Simulation summary

HSE gives Sr2Ga2O5 (Pbam) a theoretical band gap of 3.08 eV.

HSE predicts that Ca4Zr3O10 (Pbca) has a theoretical band gap of 5.71 eV.

r²SCAN predicts that Li2MgTiO4 (C2) has a theoretical band gap of 2.51 eV.

r²SCAN gives ZnMnSnO4 (P4122) a theoretical band gap of 0.36 eV.